Relaxed structures from a DFT study of interstitial Li at the threading edge (a-type) dislocation in GaN (P63mc)

They can include metastable forms and reference structures, such as a clean host or a free molecule. Learned potentials proposed many of the starting structures, and made any amorphous part.

The defect in the dipole's cell (Ga340LiN340, charge -3), relaxed in r2SCAN:
681
Lattice="27.1075 0 -0.0001 1.6682 27.6389 -0.0003 0 0 10.3674" pbc="T T T"
Ga 19.416 0.131 0.002
Ga 16.045 0.32 0.009
Ga 26.15 0.311 0
Ga 2.433 0.487 0.003
Ga 5.819 0.642 0.006
Ga 12.631 0.57 0.009
Ga 9.216 0.774 0.008
Ga 17.826 2.931 0.004
Ga 21.106 2.864 0.002
Ga 24.391 2.907 0.001
Ga 0.622 3.052 0.002
Ga 14.485 3.106 0.008
Ga 11.059 3.358 0.017
Ga 7.419 3.467 0.004
Ga 19.548 5.643 0.003
Ga 22.743 5.624 0.003
Ga 16.353 5.747 0.003
Ga 25.956 5.688 0.002
Ga 13.164 5.944 0.006
Ga 21.184 8.407 0.004
Ga 24.284 8.42 0.004
Ga 18.103 8.48 0.005
Ga 27.377 8.521 0.006
Ga 15.067 8.641 0.007
Ga 3.32 8.7 0.007
Ga 12.127 8.934 0.006
Ga 19.682 11.241 0.002
Ga 22.726 11.194 0.001
Ga 25.772 11.259 0.003
Ga 1.684 11.426 0.004
Ga 16.674 11.394 0.003
Ga 13.707 11.628 0.004
Ga 4.658 11.677 0.003
Ga 10.723 11.845 0.004
Ga 7.663 11.864 0.002
Ga 3.112 14.392 0.002
Ga 15.243 14.362 0
Ga 6.13 14.574 0.006
Ga 9.193 14.629 0.006
Ga 12.247 14.555 0.005
Ga 4.582 17.296 0.004
Ga 13.786 17.29 0.002
Ga 7.651 17.39 0.007
Ga 10.73 17.388 0.007
Ga 6.071 20.128 0.005
Ga 12.309 20.137 0.006
Ga 9.194 20.173 0.007
Ga 20.581 22.15 0.012
Ga 14.016 22.843 0.002
Ga 7.597 22.907 0.004
Ga 10.809 22.921 0.005
Ga 22.719 24.939 -0.001
Ga 19.297 25.135 0.01
Ga 15.87 25.44 0.004
Ga 5.884 25.548 0.003
Ga 12.514 25.626 0.005
Ga 9.216 25.657 0.006
Ga 10.187 6.423 0.111
N 24.161 19.477 1.842
N 3.324 8.716 1.949
N 12.106 8.938 1.934
N 6.238 9.023 1.918
N 9.191 9.217 1.899
N 19.688 11.244 1.941
N 22.729 11.195 1.94
N 25.773 11.262 1.942
N 1.679 11.439 1.944
N 16.68 11.405 1.944
N 13.712 11.64 1.942
N 4.641 11.701 1.939
N 7.656 11.887 1.932
N 10.735 11.865 1.933
N 21.214 13.985 1.924
N 24.239 13.989 1.926
N 18.221 14.148 1.933
N 27.236 14.158 1.934
N 3.102 14.409 1.941
N 15.248 14.375 1.94
N 6.12 14.589 1.942
N 9.191 14.641 1.943
N 12.253 14.569 1.942
N 22.728 16.693 1.895
N 25.705 16.849 1.911
N 19.749 16.864 1.908
N 1.556 17.129 1.935
N 16.785 17.117 1.93
N 4.58 17.309 1.944
N 13.781 17.302 1.942
N 7.648 17.399 1.948
N 10.726 17.397 1.948
N 21.328 19.561 1.891
N 18.389 19.845 1.904
N 27.053 19.845 1.921
N 2.982 20.018 1.939
N 15.371 20.032 1.937
N 6.075 20.133 1.949
N 12.296 20.144 1.95
N 20.377 22.463 1.927
N 25.106 22.49 1.883
N 17.184 22.683 1.934
N 28.295 22.668 1.932
N 4.383 22.8 1.949
N 19.425 0.127 1.973
N 22.762 0.119 1.968
N 16.021 0.326 1.974
N 26.163 0.29 1.962
N 2.441 0.462 1.964
N 5.822 0.618 1.971
N 12.616 0.553 1.974
N 9.21 0.76 1.982
N 17.823 2.925 1.97
N 21.109 2.861 1.966
N 24.396 2.896 1.965
N 0.63 3.034 1.965
N 14.469 3.1 1.974
N 4 3.205 1.969
N 11.046 3.338 1.985
N 7.433 3.415 1.973
N 19.544 5.644 1.961
N 22.745 5.623 1.96
N 16.34 5.749 1.964
N 25.962 5.684 1.961
N 2.099 5.83 1.961
N 13.119 5.944 1.967
N 5.357 6.045 1.952
N 9.971 6.34 1.954
N 21.185 8.41 1.951
N 24.287 8.423 1.951
N 18.1 8.489 1.952
N 27.381 8.527 1.952
N 15.058 8.655 1.951
N 9.189 20.178 1.952
N 13.992 22.845 1.954
N 7.596 22.901 1.957
N 10.797 22.919 1.959
N 22.779 24.936 1.974
N 19.229 25.208 1.97
N 26.278 25.195 1.956
N 2.556 25.385 1.956
N 15.835 25.434 1.964
N 5.889 25.531 1.961
N 9.207 25.645 1.968
N 12.497 25.617 1.968
Ga 19.455 1.972 2.597
Ga 22.749 1.966 2.594
Ga 16.109 2.147 2.602
Ga 26.094 2.116 2.596
Ga 2.35 2.284 2.6
Ga 5.734 2.434 2.613
Ga 12.712 2.379 2.606
Ga 9.239 2.628 2.614
Ga 21.136 4.701 2.597
Ga 24.363 4.736 2.597
Ga 17.915 4.764 2.598
Ga 0.513 4.863 2.599
Ga 14.667 4.929 2.596
Ga 3.772 5.027 2.607
Ga 11.354 5.174 2.589
Ga 19.618 7.486 2.599
Ga 22.737 7.463 2.598
Ga 25.863 7.522 2.6
Ga 16.523 7.589 2.6
Ga 1.864 7.658 2.604
Ga 4.908 7.846 2.612
Ga 13.47 7.772 2.599
Ga 10.537 8.057 2.583
Ga 21.194 10.25 2.595
Ga 18.14 10.331 2.596
Ga 24.265 10.261 2.596
Ga 27.326 10.364 2.599
Ga 15.126 10.502 2.597
Ga 3.24 10.552 2.6
Ga 6.198 10.846 2.602
Ga 12.156 10.755 2.597
Ga 9.196 10.992 2.599
Ga 22.722 13.028 2.587
Ga 19.678 13.083 2.588
Ga 25.771 13.093 2.591
Ga 1.678 13.275 2.595
Ga 16.68 13.252 2.592
Ga 4.657 13.525 2.599
Ga 13.704 13.476 2.596
Ga 7.669 13.689 2.601
Ga 10.712 13.671 2.601
Ga 21.191 15.816 2.572
Ga 24.233 15.809 2.579
Ga 18.216 15.998 2.583
Ga 27.245 15.986 2.586
Ga 3.111 16.242 2.593
Ga 15.246 16.22 2.591
Ga 6.134 16.409 2.599
Ga 12.241 16.395 2.599
Ga 9.191 16.461 2.601
Ga 22.662 18.497 2.553
Ga 19.813 18.721 2.555
Ga 25.683 18.65 2.57
Ga 1.507 18.965 2.585
Ga 16.854 18.968 2.579
Ga 4.553 19.138 2.594
Ga 13.822 19.138 2.594
Ga 7.644 19.228 2.598
Ga 10.743 19.228 2.599
Ga 24.027 21.15 2.618
Ga 18.747 21.666 2.557
Ga 26.793 21.663 2.576
Ga 2.819 21.839 2.585
Ga 15.57 21.859 2.587
Ga 6.013 21.963 2.592
Ga 9.205 22.01 2.595
Ga 12.388 21.976 2.594
Ga 20.857 24.131 2.607
Ga 24.595 24.249 2.579
Ga 17.484 24.469 2.589
Ga 28.02 24.472 2.581
Ga 4.256 24.62 2.589
Ga 7.572 24.735 2.594
Ga 14.137 24.669 2.592
Ga 10.851 24.753 2.595
Ga 22.747 26.808 2.59
Ga 19.345 27.005 2.603
Ga 26.166 27.015 2.589
Ga 2.453 27.202 2.593
Ga 15.945 27.249 2.6
Ga 5.829 27.355 2.599
Ga 9.214 27.487 2.6
Ga 12.55 27.457 2.599
Ga 6.889 5.104 2.712
Ga 7.776 8.352 2.732
Li 21.364 21.171 2.91
N 23.738 21.268 4.408
N 6.989 5.195 4.54
N 11.409 5.168 4.547
N 19.62 7.477 4.545
N 22.739 7.458 4.544
N 25.863 7.518 4.544
N 1.856 7.648 4.542
N 16.528 7.576 4.543
N 4.888 7.823 4.537
N 13.486 7.755 4.539
N 7.783 8.086 4.531
N 10.575 8.086 4.5
N 21.192 10.23 4.536
N 24.272 10.244 4.537
N 18.13 10.307 4.537
N 27.336 10.348 4.538
N 3.252 10.532 4.538
N 15.112 10.475 4.539
N 12.147 10.741 4.529
N 6.212 10.803 4.528
N 9.19 10.958 4.515
N 19.665 13.049 4.525
N 22.725 13.002 4.524
N 25.784 13.074 4.528
N 16.656 13.217 4.532
N 1.697 13.253 4.534
N 13.681 13.448 4.534
N 4.674 13.499 4.534
N 10.698 13.648 4.531
N 7.673 13.667 4.53
N 21.182 15.775 4.502
N 24.237 15.796 4.508
N 18.19 15.952 4.519
N 27.258 15.969 4.522
N 3.127 16.219 4.533
N 15.217 16.184 4.53
N 6.142 16.391 4.537
N 9.185 16.444 4.538
N 12.221 16.372 4.536
N 22.65 18.501 4.469
N 19.754 18.66 4.485
N 25.664 18.657 4.493
N 1.508 18.945 4.525
N 16.803 18.922 4.517
N 4.556 19.126 4.538
N 13.795 19.117 4.537
N 7.641 19.217 4.543
N 10.731 19.215 4.543
N 18.669 21.628 4.505
N 26.745 21.661 4.528
N 2.811 21.839 4.54
N 15.538 21.857 4.542
N 6.01 21.965 4.548
N 12.372 21.975 4.549
N 24.604 24.288 4.543
N 28.02 24.492 4.544
N 19.452 2.003 4.562
N 22.757 1.995 4.558
N 26.098 2.146 4.554
N 16.111 2.174 4.564
N 2.349 2.314 4.558
N 12.71 2.417 4.571
N 5.738 2.466 4.571
N 9.228 2.669 4.586
N 21.139 4.712 4.553
N 24.366 4.749 4.552
N 17.918 4.776 4.554
N 0.508 4.878 4.552
N 14.683 4.934 4.552
N 3.769 5.046 4.556
N 9.198 22.011 4.55
N 20.953 24.177 4.566
N 17.482 24.509 4.555
N 4.255 24.639 4.551
N 14.127 24.695 4.558
N 7.572 24.752 4.557
N 10.845 24.768 4.558
N 22.754 26.861 4.564
N 19.353 27.028 4.568
N 26.172 27.054 4.552
N 2.455 27.234 4.553
N 15.938 27.291 4.564
N 5.829 27.382 4.559
N 9.211 27.514 4.567
N 12.54 27.49 4.568
Ga 24.061 19.542 5.129
Ga 24.974 22.457 5.142
Ga 19.415 0.132 5.185
Ga 22.748 0.129 5.181
Ga 16.045 0.32 5.193
Ga 26.149 0.31 5.184
Ga 2.433 0.487 5.188
Ga 5.819 0.642 5.19
Ga 12.631 0.57 5.193
Ga 9.216 0.774 5.192
Ga 17.825 2.931 5.188
Ga 21.106 2.864 5.186
Ga 24.391 2.907 5.184
Ga 0.622 3.052 5.186
Ga 14.485 3.106 5.192
Ga 3.995 3.228 5.182
Ga 11.059 3.358 5.201
Ga 7.419 3.467 5.187
Ga 19.548 5.643 5.187
Ga 22.743 5.624 5.186
Ga 16.353 5.747 5.187
Ga 25.956 5.688 5.185
Ga 2.091 5.831 5.182
Ga 13.164 5.944 5.19
Ga 5.38 6.035 5.165
Ga 21.184 8.406 5.188
Ga 24.284 8.42 5.188
Ga 18.103 8.48 5.189
Ga 27.377 8.521 5.19
Ga 15.067 8.641 5.19
Ga 3.32 8.701 5.191
Ga 12.126 8.934 5.19
Ga 6.273 8.969 5.176
Ga 9.158 9.166 5.171
Ga 19.682 11.24 5.185
Ga 22.726 11.194 5.185
Ga 25.773 11.259 5.187
Ga 1.684 11.427 5.188
Ga 16.674 11.393 5.187
Ga 13.707 11.628 5.188
Ga 4.658 11.677 5.186
Ga 10.723 11.845 5.187
Ga 7.662 11.864 5.185
Ga 21.205 13.993 5.177
Ga 24.228 14.002 5.179
Ga 18.215 14.147 5.18
Ga 27.237 14.154 5.183
Ga 3.112 14.392 5.186
Ga 15.242 14.362 5.184
Ga 6.13 14.574 5.19
Ga 9.192 14.629 5.19
Ga 12.246 14.555 5.189
Ga 22.687 16.75 5.164
Ga 19.753 16.895 5.171
Ga 25.68 16.862 5.169
Ga 1.55 17.115 5.179
Ga 16.791 17.105 5.175
Ga 4.581 17.297 5.188
Ga 13.785 17.29 5.186
Ga 7.651 17.39 5.191
Ga 10.729 17.388 5.191
Ga 21.265 19.742 5.188
Ga 18.408 19.824 5.155
Ga 27.008 19.829 5.165
Ga 2.961 20.006 5.183
Ga 15.391 20.022 5.182
Ga 6.07 20.128 5.189
Ga 12.308 20.137 5.19
Ga 9.193 20.173 5.191
Ga 20.552 22.171 5.231
Ga 17.242 22.663 5.188
Ga 28.247 22.662 5.175
Ga 4.366 22.805 5.184
Ga 14.016 22.843 5.187
Ga 7.596 22.907 5.189
Ga 10.808 22.921 5.19
Ga 22.713 24.948 5.182
Ga 19.296 25.137 5.208
Ga 26.245 25.211 5.176
Ga 2.537 25.403 5.182
Ga 15.87 25.439 5.19
Ga 5.884 25.548 5.187
Ga 12.514 25.626 5.189
Ga 9.215 25.657 5.19
Ga 10.187 6.423 5.295
N 24.135 19.518 7.037
N 26.159 0.285 7.146
N 2.439 0.459 7.148
N 21.11 2.861 7.149
N 24.396 2.895 7.149
N 0.629 3.032 7.148
N 19.545 5.645 7.145
N 22.745 5.623 7.144
N 16.34 5.75 7.147
N 25.962 5.684 7.145
N 2.099 5.829 7.145
N 5.357 6.045 7.136
N 9.971 6.34 7.138
N 21.185 8.411 7.135
N 24.287 8.423 7.135
N 18.1 8.489 7.135
N 27.381 8.528 7.135
N 3.324 8.717 7.133
N 15.058 8.656 7.134
N 12.106 8.939 7.118
N 6.238 9.023 7.101
N 9.19 9.217 7.083
N 19.688 11.244 7.125
N 22.729 11.195 7.124
N 25.773 11.262 7.126
N 1.678 11.441 7.129
N 16.68 11.406 7.128
N 13.712 11.641 7.125
N 4.641 11.701 7.122
N 7.656 11.887 7.116
N 10.735 11.865 7.116
N 21.214 13.985 7.107
N 24.239 13.99 7.11
N 18.222 14.151 7.117
N 27.234 14.164 7.119
N 3.101 14.41 7.125
N 15.249 14.376 7.123
N 6.12 14.589 7.126
N 9.191 14.641 7.127
N 12.253 14.569 7.125
N 22.728 16.689 7.08
N 19.752 16.876 7.099
N 25.697 16.864 7.097
N 1.553 17.132 7.119
N 16.786 17.118 7.113
N 4.578 17.31 7.128
N 13.781 17.302 7.126
N 7.647 17.4 7.132
N 10.726 17.398 7.131
N 21.343 19.584 7.069
N 18.396 19.846 7.089
N 27.042 19.844 7.101
N 2.974 20.016 7.123
N 15.374 20.031 7.121
N 6.071 20.133 7.133
N 12.297 20.143 7.134
N 9.188 20.177 7.136
N 24.985 22.448 7.09
N 20.38 22.482 7.082
N 17.207 22.669 7.131
N 28.251 22.655 7.123
N 4.368 22.796 7.134
N 13.997 22.842 7.139
N 7.591 22.9 7.141
N 10.797 22.918 7.143
N 26.267 25.182 7.139
N 2.549 25.378 7.14
N 15.838 25.431 7.149
N 5.886 25.528 7.145
N 19.425 0.131 7.156
N 22.761 0.119 7.152
N 16.02 0.329 7.157
N 5.822 0.617 7.154
N 12.617 0.552 7.158
N 9.209 0.759 7.166
N 17.822 2.926 7.154
N 14.468 3.102 7.157
N 3.999 3.204 7.153
N 11.046 3.338 7.169
N 7.432 3.414 7.157
N 13.119 5.945 7.15
N 22.773 24.943 7.158
N 19.232 25.212 7.163
N 9.206 25.643 7.152
N 12.498 25.615 7.152
Ga 22.652 18.499 7.731
Ga 19.838 18.757 7.748
Ga 26.707 21.65 7.749
Ga 19.454 1.973 7.781
Ga 22.749 1.965 7.778
Ga 16.108 2.148 7.785
Ga 26.093 2.113 7.779
Ga 2.349 2.282 7.783
Ga 5.734 2.433 7.797
Ga 12.713 2.379 7.789
Ga 9.239 2.627 7.797
Ga 21.136 4.701 7.781
Ga 24.363 4.736 7.78
Ga 17.914 4.765 7.782
Ga 0.512 4.862 7.783
Ga 14.667 4.93 7.779
Ga 3.771 5.026 7.791
Ga 11.354 5.174 7.772
Ga 19.618 7.486 7.783
Ga 22.737 7.464 7.782
Ga 25.864 7.522 7.783
Ga 16.523 7.589 7.784
Ga 1.864 7.658 7.788
Ga 4.907 7.846 7.795
Ga 13.47 7.772 7.783
Ga 10.537 8.057 7.767
Ga 18.14 10.332 7.78
Ga 21.194 10.25 7.779
Ga 24.265 10.261 7.779
Ga 27.326 10.365 7.782
Ga 15.126 10.502 7.781
Ga 3.24 10.553 7.784
Ga 6.198 10.846 7.786
Ga 12.156 10.755 7.78
Ga 9.196 10.992 7.783
Ga 22.721 13.029 7.77
Ga 19.678 13.084 7.772
Ga 25.771 13.094 7.775
Ga 1.676 13.278 7.778
Ga 16.681 13.254 7.776
Ga 4.657 13.525 7.782
Ga 13.704 13.477 7.78
Ga 7.668 13.69 7.784
Ga 10.712 13.672 7.785
Ga 21.189 15.817 7.756
Ga 24.234 15.811 7.763
Ga 18.221 16.005 7.766
Ga 27.238 15.996 7.768
Ga 3.109 16.243 7.777
Ga 15.248 16.222 7.774
Ga 6.133 16.41 7.783
Ga 12.241 16.396 7.782
Ga 9.191 16.462 7.784
Ga 25.654 18.679 7.75
Ga 1.495 18.968 7.769
Ga 16.863 18.971 7.763
Ga 4.548 19.14 7.778
Ga 13.824 19.139 7.778
Ga 7.642 19.228 7.782
Ga 10.743 19.228 7.782
Ga 23.731 21.175 7.83
Ga 18.826 21.65 7.754
Ga 2.794 21.837 7.766
Ga 15.585 21.857 7.769
Ga 6.005 21.962 7.775
Ga 9.203 22.01 7.779
Ga 12.391 21.975 7.777
Ga 20.885 24.105 7.795
Ga 24.577 24.239 7.761
Ga 17.495 24.46 7.769
Ga 28.01 24.463 7.766
Ga 4.252 24.617 7.773
Ga 7.571 24.734 7.778
Ga 14.14 24.667 7.775
Ga 10.851 24.752 7.779
Ga 22.743 26.811 7.774
Ga 19.345 27.006 7.787
Ga 26.161 27.006 7.771
Ga 2.45 27.197 7.776
Ga 15.947 27.246 7.783
Ga 5.828 27.353 7.782
Ga 9.214 27.487 7.783
Ga 12.55 27.456 7.782
Ga 6.888 5.103 7.896
Ga 7.776 8.352 7.916
N 19.453 2.003 9.746
N 22.756 1.994 9.742
N 26.098 2.146 9.738
N 16.111 2.174 9.748
N 2.349 2.315 9.741
N 21.139 4.712 9.737
N 24.366 4.749 9.736
N 17.918 4.776 9.738
N 0.509 4.878 9.735
N 14.683 4.934 9.736
N 3.769 5.047 9.74
N 6.99 5.195 9.724
N 11.409 5.168 9.731
N 19.62 7.477 9.728
N 22.739 7.458 9.728
N 25.863 7.518 9.728
N 1.856 7.649 9.726
N 16.528 7.576 9.727
N 4.888 7.823 9.72
N 13.486 7.755 9.723
N 7.783 8.086 9.714
N 10.575 8.086 9.684
N 21.192 10.23 9.72
N 24.272 10.244 9.72
N 18.131 10.307 9.721
N 27.336 10.348 9.722
N 3.252 10.532 9.722
N 15.112 10.475 9.722
N 12.147 10.741 9.713
N 6.212 10.803 9.712
N 9.19 10.958 9.699
N 19.665 13.05 9.709
N 22.725 13.002 9.707
N 25.784 13.074 9.712
N 16.657 13.218 9.716
N 1.697 13.252 9.717
N 13.681 13.449 9.718
N 4.675 13.499 9.718
N 10.698 13.648 9.714
N 7.673 13.667 9.714
N 21.185 15.776 9.686
N 24.237 15.797 9.693
N 18.192 15.955 9.702
N 27.26 15.967 9.704
N 3.128 16.218 9.717
N 15.218 16.185 9.714
N 6.142 16.391 9.72
N 9.186 16.444 9.721
N 12.222 16.372 9.72
N 22.647 18.509 9.652
N 19.769 18.67 9.673
N 25.674 18.653 9.673
N 1.511 18.945 9.71
N 16.809 18.925 9.702
N 4.558 19.125 9.722
N 13.797 19.117 9.721
N 7.642 19.217 9.726
N 10.732 19.215 9.727
N 23.743 21.274 9.659
N 18.683 21.636 9.697
N 26.759 21.657 9.7
N 2.817 21.839 9.721
N 15.538 21.856 9.724
N 6.012 21.965 9.73
N 9.199 22.011 9.734
N 12.373 21.975 9.732
N 24.609 24.291 9.726
N 17.481 24.512 9.737
N 28.021 24.494 9.729
N 4.256 24.64 9.734
N 14.127 24.695 9.741
N 7.572 24.752 9.74
N 10.846 24.768 9.741
N 22.753 26.857 9.749
N 26.173 27.056 9.734
N 2.456 27.235 9.736
N 15.938 27.291 9.747
N 5.829 27.383 9.743
N 12.71 2.417 9.754
N 5.738 2.466 9.755
N 9.228 2.669 9.77
N 20.954 24.158 9.76
N 19.355 27.028 9.753
N 9.211 27.514 9.751
N 12.54 27.49 9.752
Ga 5.38 6.035 10.348
Ga 22.686 16.758 10.343
Ga 19.757 16.902 10.344
Ga 25.683 16.86 10.348
Ga 24.074 19.538 10.298
Ga 18.419 19.828 10.335
Ga 21.28 19.79 10.335
Ga 27.011 19.831 10.345
Ga 25.009 22.458 10.3
Ga 28.256 22.662 10.346
Ga 22.748 0.128 10.364
Ga 3.995 3.228 10.365
Ga 2.091 5.831 10.366
Ga 6.274 8.969 10.359
Ga 9.158 9.166 10.355
Ga 21.205 13.995 10.36
Ga 24.228 14.003 10.362
Ga 18.216 14.15 10.362
Ga 27.238 14.153 10.365
Ga 1.551 17.115 10.362
Ga 16.793 17.107 10.357
Ga 2.963 20.007 10.365
Ga 15.394 20.022 10.364
Ga 17.241 22.665 10.352
Ga 4.369 22.805 10.366
Ga 26.247 25.215 10.36
Ga 2.538 25.404 10.366
